Calculated properties

* Fe$_{9}$Ga$_{7}$O$_{24}$ [#1]: r2SCAN+U magnetic moment 0.0 μB per atom
* ilmenite-type NiMnO$_{3}$ [#148]: r2SCAN+U magnetic moment 0.2 μB per atom; vs measured: saturation moment per atom = 0.088 μB (298 K, room temperature, not ground state)
* Nb$_{3}$W$_{5}$ [#229]: DFT (r2SCAN) magnetic moment 0.0 μB per atom
* ScVNi2Sn2 [R3m]: DFT (r2SCAN) magnetic moment 0.0 μB per atom
* Lu2HgO4 [P-3m1]: DFT (r2SCAN) magnetic moment 0.0 μB per atom
* RbCO$_{2}$N$_{4}$ [#15]: hybrid DFT (HSE06) magnetic moment 0.0 μB per atom
* SbTe [#164]: r2SCAN+rVV10 magnetic moment 0.0 μB per atom
* Sc4NbN5 [I4/m]: DFT (r2SCAN) magnetic moment 0.0 μB per atom